DFT results

Q: What does r²SCAN give for B2 CoAl [Pm-3m]?
A: The average volume per atom is 11.2 Å3/atom.

Q: What does MS2 give for tetragonal Sc$_{2}$VAlN [No. 123]?
A: The average volume per atom is 15.6 Å3/atom.